[LAK on r2SCAN geometries] a-InZnO (In:Zn = 1:2), Zn atom (bonded to 4 O; 3.89 Å from the defect) at an O vacancy holding one H (charge -1; as H on metal; the missing O was bonded to 4 Zn; nearest metals Zn at 1.7 Å, Zn at 1.8 Å, Zn at 2.3 Å, Zn at 3.2 Å and Zn at 3.4 Å) (remark: such values missed their lab check; a learned potential made the glass; it may ionize in a larger cell; metals trap two of the electrons, and in HSE06 such forms are almost never as stable as charge +1; includes a lasting rearrangement of the glass): quadrupole coupling C_Q of ⁶⁷Zn = 10.7 MHz
[HSE06 on r2SCAN geometries] amorphous Ga-Zn oxide (Ga:Zn = 2:1), Zn atom (bonded to 5 O at 1.92 to 2.33 Å), defect-free, quenched sample 7 (remark: such values missed their lab check; a learned potential made the glass): quadrupole coupling C_Q of ⁶⁷Zn = 27.1 MHz
[HSE06 on r2SCAN geometries] amorphous In-Zn oxide (In:Zn = 2:1), Zn atom (bonded to 4 O at 1.89 to 2.03 Å), defect-free, quenched sample 7 (remark: such values missed their lab check; a learned potential made the glass): quadrupole coupling C_Q of ⁶⁷Zn = -18.2 MHz
[HSE06 on r2SCAN geometries] amorphous mixed oxide of indium, gallium and zinc in the atomic proportions 1:3:6, Zn atom (bonded to 4 O; to 5 O without the defect; 2.60 Å from the defect) at an O vacancy holding two H (charge +2; as one H on metal and a hydroxyl; the missing O was bonded to 1 Ga and 3 Zn; nearest metals Ga at 1.6 Å, Zn at 2.1 Å, Zn at 2.1 Å, Zn at 2.6 Å and In at 3.4 Å) (remark: such values missed their lab check; a learned potential made the glass): quadrupole coupling C_Q of ⁶⁷Zn = 15.1 MHz
[r2SCAN] amorphous Ga-Zn oxide (Ga:Zn = 1:1), Zn atom (bonded to 4 O; 3.03 Å from the defect) at interstitial H (charge +1; as a hydroxyl; nearest metals Ga at 2.3 Å, Ga at 2.3 Å, Zn at 2.4 Å, Ga at 2.7 Å and Zn at 3.0 Å) (remark: such values missed their lab check; a learned potential made the glass; includes a lasting rearrangement of the glass; the sign means little, as η is near 1): quadrupole coupling C_Q of ⁶⁷Zn = 20.2 MHz, field-gradient asymmetry η = 0.98
[r2SCAN] low-density amorphous structure of InGaZnO₄ at 5.24 grams per cubic centimetre, Zn atom (with a share of the trapped electrons; neighbours O at 2.01, 2.02 and 2.03 Å; nearest metal Zn at 2.56 Å; 1.86 Å from the defect) at an O vacancy with one H 3.7 Å away (charge -1; as H on metal; the missing O was bonded to 1 In and 2 Zn; the metals nearest to the vacant site are In at 1.7 Å, Zn at 1.8 Å, Zn at 1.9 Å, Zn at 2.5 Å and Zn at 3.2 Å) (remark: such values missed their lab check; a learned potential made the glass; metals trap two of the electrons, and in HSE06 such forms are almost never as stable as charge +1): quadrupole coupling C_Q of ⁶⁷Zn = -10.7 MHz, field-gradient asymmetry η = 0.80
[LAK on r2SCAN geometries] amorphous In-Ga-Zn oxide (In:Ga:Zn = 2:1:1), Zn atom (bonded to 3 O and 1 H; to 3 O without the defect; 1.73 Å from the defect) at an O vacancy with one H 2.3 Å away (charge -1; as H on metal; the missing O was bonded to 1 In, 1 Ga and 1 Zn; the metals nearest to the vacant site are Ga at 1.6 Å, In at 1.8 Å, Zn at 2.6 Å, Zn at 2.9 Å and Ga at 3.4 Å) (remark: such values missed their lab check; a learned potential made the glass; metals trap two of the electrons, and in HSE06 such forms are almost never as stable as charge +1): quadrupole coupling C_Q of ⁶⁷Zn = -21.0 MHz
[r2SCAN] a-GaZnO (Ga:Zn = 1:2), Zn atom (bonded to 4 O; 3.95 Å from the defect) at interstitial H (charge -1; as H on metal; nearest metals Zn at 1.7 Å, Zn at 1.8 Å, Zn at 2.7 Å, Zn at 3.0 Å and Zn at 3.3 Å) (remark: such values missed their lab check; a learned potential made the glass; usually not the lowest form at this charge; includes a lasting rearrangement of the glass): quadrupole coupling C_Q of ⁶⁷Zn = -37.2 MHz, field-gradient asymmetry η = 0.79
[HSE06 on r2SCAN geometries] amorphous In-Ga-Zn oxide (In:Ga:Zn = 1:1:2), Zn atom (bonded to 4 O; 3.10 Å from the defect) at an O vacancy with one H 4.8 Å away (charge -1; as H on metal; the missing O was bonded to 1 In and 2 Zn; the metals nearest to the vacant site are In at 1.4 Å, Zn at 2.0 Å, Zn at 2.5 Å, Zn at 3.1 Å and Zn at 3.3 Å) (remark: such values missed their lab check; a learned potential made the glass; metals trap two of the electrons, and in HSE06 such forms are almost never as stable as charge +1): quadrupole coupling C_Q of ⁶⁷Zn = -21.5 MHz
[HSE06 on r2SCAN geometries] amorphous In-Ga-Zn oxide (In:Ga:Zn = 1:3:2), Zn atom (neighbours O at 1.90, 1.95, 1.96 and 2.05 Å; nearest metal Ga at 2.79 Å; 2.31 Å from the defect) at an O vacancy (charge +2; the missing O was bonded to 1 In, 2 Ga and 1 Zn; nearest metals In at 2.1 Å, Zn at 2.3 Å, Ga at 2.4 Å, Ga at 2.4 Å and In at 2.8 Å) (remark: such values missed their lab check; a learned potential made the glass): quadrupole coupling C_Q of ⁶⁷Zn = 28.4 MHz, field-gradient asymmetry η = 0.50
[r2SCAN] a-GaZnO (Ga:Zn = 5:1), Zn atom (bonded to 5 O; to 4 O without the defect; 2.45 Å from the defect) at interstitial H (charge -1; as a hydroxyl; nearest metals Zn at 2.5 Å, Ga at 2.5 Å, Ga at 2.5 Å, Ga at 2.6 Å and Ga at 2.8 Å) (remark: such values missed their lab check; a learned potential made the glass; metals trap two of the electrons; includes a lasting rearrangement of the glass): quadrupole coupling C_Q of ⁶⁷Zn = -18.5 MHz, field-gradient asymmetry η = 0.54
[HSE06 on r2SCAN geometries] a-InZnO (In:Zn = 1:5), Zn atom (bonded to 4 O; 3.95 Å from the defect) at interstitial H (charge -1; as H on metal; nearest metals Zn at 1.6 Å, In at 1.9 Å, Zn at 2.2 Å, Zn at 3.1 Å and In at 3.2 Å) (remark: such values missed their lab check; a learned potential made the glass; usually not the lowest form at this charge; includes a lasting rearrangement of the glass; the sign means little, as η is near 1): quadrupole coupling C_Q of ⁶⁷Zn = 23.2 MHz
[LAK on r2SCAN geometries] amorphous In-Ga-Zn oxide (In:Ga:Zn = 5:1:6), Zn atom (bonded to 4 O; 3.69 Å from the defect) at an O vacancy with one H 2.6 Å away (charge -1; as H on metal; the missing O was bonded to 2 In and 2 Zn; the metals nearest to the vacant site are In at 1.6 Å, In at 1.9 Å, Zn at 2.6 Å, Zn at 2.7 Å and Zn at 2.9 Å) (remark: such values missed their lab check; a learned potential made the glass; it may ionize in a larger cell; metals trap two of the electrons, and in HSE06 such forms are almost never as stable as charge +1; the sign means little, as η is near 1): quadrupole coupling C_Q of ⁶⁷Zn = 16.0 MHz
[HSE06 on r2SCAN geometries] amorphous mixed oxide of indium, gallium and zinc in the atomic proportions 1:4:1, Zn atom (bonded to 4 O at 1.90 to 2.06 Å), defect-free, quenched sample 4 (remark: such values missed their lab check; a learned potential made the glass): quadrupole coupling C_Q of ⁶⁷Zn = 22.1 MHz
[HSE06 on r2SCAN geometries] amorphous In-Ga-Zn oxide (In:Ga:Zn = 2:1:3), Zn atom (bonded to 4 O; 2.61 Å from the defect) (the higher in coupling of 2 such) at an O vacancy holding two H (charge +2; as one H on metal and a hydroxyl; the missing O was bonded to 3 In and 1 Zn; nearest metals In at 2.0 Å, Zn at 2.3 Å, In at 2.4 Å, In at 2.8 Å and Zn at 2.8 Å) (remark: such values missed their lab check; a learned potential made the glass; the sign means little, as η is near 1): quadrupole coupling C_Q of ⁶⁷Zn = -30.8 MHz
[r2SCAN] amorphous mixed oxide of indium, gallium and zinc in the atomic proportions 2:3:1, Zn atom (bonded to 4 O; 3.28 Å from the defect) at interstitial H (charge -1; as H on metal; nearest metals Ga at 1.7 Å, In at 1.9 Å, Ga at 2.8 Å, Ga at 3.0 Å and Ga at 3.0 Å) (remark: such values missed their lab check; a learned potential made the glass; usually not the lowest form at this charge; the sign means little, as η is near 1): quadrupole coupling C_Q of ⁶⁷Zn = 20.0 MHz, field-gradient asymmetry η = 0.96
[r2SCAN] amorphous In-Zn oxide (In:Zn = 1:3), Zn atom (with a share of the trapped electrons; neighbours O at 2.01, 2.02 and 2.04 Å; nearest metal Zn at 2.45 Å; 3.51 Å from the defect) at interstitial H (charge -1; as a hydroxyl; nearest metals Zn at 2.5 Å, Zn at 2.6 Å, Zn at 2.7 Å, Zn at 2.7 Å and Zn at 2.8 Å) (remark: such values missed their lab check; a learned potential made the glass; it may ionize in a larger cell; metals trap two of the electrons, and in HSE06 such forms are almost never as stable as charge +1; includes a lasting rearrangement of the glass): quadrupole coupling C_Q of ⁶⁷Zn = 18.7 MHz, field-gradient asymmetry η = 0.60
[r2SCAN] a-GaZnO (Ga:Zn = 1:5), Zn atom (bonded to 4 O at 1.95 to 2.08 Å), defect-free, quenched sample 6 (remark: such values missed their lab check; a learned potential made the glass): quadrupole coupling C_Q of ⁶⁷Zn = -11.0 MHz, field-gradient asymmetry η = 0.57
[r2SCAN] amorphous In-Ga-Zn oxide (In:Ga:Zn = 1:2:1), Zn atom (bonded to 5 O; to 6 O without the defect; 2.65 Å from the defect) at an O vacancy (charge 0; the missing O was bonded to 2 Ga and 1 Zn; nearest metals Ga at 1.6 Å, Ga at 1.9 Å, Zn at 2.6 Å, Ga at 3.0 Å and Ga at 3.1 Å) (remark: such values missed their lab check; a learned potential made the glass): quadrupole coupling C_Q of ⁶⁷Zn = -16.1 MHz, field-gradient asymmetry η = 0.27
[r2SCAN] amorphous In-Ga-Zn oxide (In:Ga:Zn = 5:1:3), Zn atom (bonded to 4 O; 3.78 Å from the defect) at an O vacancy holding one H (charge -1; as H on metal; the missing O was bonded to 2 In and 2 Zn; nearest metals Zn at 1.7 Å, Zn at 2.0 Å, In at 2.3 Å, In at 2.4 Å and Ga at 3.5 Å) (remark: such values missed their lab check; a learned potential made the glass; it may ionize in a larger cell; metals trap two of the electrons, and in HSE06 such forms are almost never as stable as charge +1): quadrupole coupling C_Q of ⁶⁷Zn = -34.3 MHz, field-gradient asymmetry η = 0.50
[r2SCAN] amorphous In-Ga-Zn oxide (In:Ga:Zn = 3:2:1), Zn atom (bonded to 4 O at 1.89 to 2.11 Å), defect-free, quenched sample 8 (remark: such values missed their lab check; a learned potential made the glass): quadrupole coupling C_Q of ⁶⁷Zn = -27.2 MHz, field-gradient asymmetry η = 0.61
[HSE06 on r2SCAN geometries] a-InZnO (In:Zn = 5:1), Zn atom (bonded to 4 O at 1.89 to 2.09 Å), defect-free, quenched sample 7 (remark: such values missed their lab check; a learned potential made the glass): quadrupole coupling C_Q of ⁶⁷Zn = 25.1 MHz
[r2SCAN] amorphous mixed oxide of indium, gallium and zinc in the atomic proportions 3:1:1, Zn atom (bonded to 4 O; 3.74 Å from the defect) at an O vacancy (charge +2; the missing O was bonded to 1 In and 2 Ga; nearest metals Ga at 2.1 Å, Ga at 2.2 Å, In at 2.8 Å, In at 3.4 Å and In at 3.5 Å) (remark: such values missed their lab check; a learned potential made the glass): quadrupole coupling C_Q of ⁶⁷Zn = -23.4 MHz, field-gradient asymmetry η = 0.81
[r2SCAN] amorphous In-Zn oxide (In:Zn = 1:1), Zn atom (bonded to 4 O at 1.93 to 2.06 Å), defect-free, quenched sample 6 (remark: such values missed their lab check; a learned potential made the glass): quadrupole coupling C_Q of ⁶⁷Zn = 17.6 MHz, field-gradient asymmetry η = 0.57